Computed values

Calculations on Co3 supported on (2×1)-reconstructed Si0.5Ge0.5(100) with a single H bonded to each atom of every surface dimer (best structure found, including reacted configurations) with r2SCAN+rVV10 (remark: an atom lies within the surface; it reacts with the surface, and a lower structure may well be missing) yield a distance to the nearest surface Si atom of 2.18 Å, a net Bader charge of the cluster of -1.03 e and a Hirshfeld net spin population N↑ − N↓ of the cluster of 2.5 μB.